crystal; space group; system; method; remark; calculated band gap energy Eg of the photodiode material [eV]
Na2CdGe2S6; Cc; -; HSE06, with r2SCAN's spin-orbit correction; -; 3.45
CsNbCl6; C2/c; -; HSE06, with r2SCAN's spin-orbit correction; -; 3.38
K2PdBi2; Cmcm; -; HSE06, with r2SCAN's spin-orbit correction; -; 0.60
ternary skutterudite Rh2Ge3S3; R-3; -; HSE06, with r2SCAN's spin-orbit correction; -; 1.13
Mg4ZnO5; C2/m; -; HSE06, without spin-orbit coupling; -; 5.40
Cd3TeSe2; Fdd2; -; HSE06, with r2SCAN's spin-orbit correction; -; 1.28
Mg3HgO4; Cm; -; HSE06, with r2SCAN's spin-orbit correction; -; 2.12
PbIn2S4; Pnma; -; HSE06, with r2SCAN's spin-orbit correction; -; 2.03
Na2UO4; Pbam; -; HSE06, with r2SCAN's spin-orbit correction; -; 3.58
LaPtBr; P2_13; wavelength: 530, thickness: 600, diameter: 10, bias: 0.5, gap: HSE06, bands: semilocal; HSE06, with r2SCAN's spin-orbit correction; -; 2.54
SnB4O7; Pmn2_1; -; HSE06, with r2SCAN's spin-orbit correction; -; 4.73
MgHgZn2S4; I-42m; -; HSE06, with r2SCAN's spin-orbit correction; -; 2.67
CIPS (CuInP2S6); Cc; -; HSE06, with r2SCAN's spin-orbit correction; -; 2.58
Sb2O(SO4)2; P4_12_12; -; HSE06, with r2SCAN's spin-orbit correction; -; 5.52
Pb3Zn2O8; C2/m; -; HSE06, with r2SCAN's spin-orbit correction; -; 1.35
BaGe7N10; Pc; -; HSE06, with r2SCAN's spin-orbit correction; -; 3.85
Ca2Ge3O8; C2/m; wavelength: 193, thickness: 2000, diameter: 80, bias: 5, gap: HSE06, bands: semilocal, electron mobility: 50; HSE06, with r2SCAN's spin-orbit correction; with an input set by hand; 5.06
CaSnO3; Pnma; wavelength: 266, thickness: 1200, diameter: 40, bias: 3, gap: G0W0, bands: semilocal; G₀W₀@r2SCAN, with r2SCAN's spin-orbit correction; -; 4.78
SrYAgS3; C2/m; -; HSE06, with r2SCAN's spin-orbit correction; -; 1.73
AuAsS; Pca2_1; wavelength: 980, thickness: 1500, diameter: 20, bias: 2, gap: G0W0, bands: hse06; G₀W₀@r2SCAN, with r2SCAN's spin-orbit correction; -; 0.88
Hg3HfTe2Cl6; P2_1/c; -; HSE06, with r2SCAN's spin-orbit correction; -; 3.80
Ca4SbBr5; C2/m; wavelength: 355, thickness: 2000, diameter: 80, bias: 5, gap: HSE06, bands: semilocal, electron mobility: 5, hole mobility: 2.6, permittivity: 10; HSE06, with r2SCAN's spin-orbit correction; with an input set by hand; 1.97
NaInS2; R-3m; wavelength: 250, thickness: 2000, diameter: 50, bias: 3, gap: HSE06, bands: semilocal; HSE06, with r2SCAN's spin-orbit correction; -; 2.81
DySiO; R-3m; -; HSE06, without spin-orbit coupling; 4f levels left out; 1.16
BaBi2O4; C2/m; wavelength: 280, thickness: 1000, diameter: 30, bias: 2, gap: HSE06, bands: semilocal; HSE06, with r2SCAN's spin-orbit correction; -; 3.51
SiTe; Cmc2_1; -; HSE06, with r2SCAN's spin-orbit correction; -; 0.93
PbHfS3; Pnma; wavelength: 355, thickness: 2000, diameter: 80, bias: 5, gap: HSE06, bands: hse06; HSE06, with r2SCAN's spin-orbit correction; -; 1.68
Ag2HgGeSeS3; Cm; -; HSE06, with r2SCAN's spin-orbit correction; -; 1.10
BaZn2(BO3)2; P212121; -; HSE06, with r2SCAN's spin-orbit correction; -; 5.20
Zn2AlO2N; Pca21; wavelength: 405, thickness: 400, diameter: 20, bias: 0.8, gap: HSE06, bands: semilocal; HSE06, without spin-orbit coupling; -; 3.07
hexagonal Al4SiC4; -; -; HSE06, without spin-orbit coupling; -; 1.93
CdSbS2Br; C2/m; -; HSE06, with r2SCAN's spin-orbit correction; -; 2.28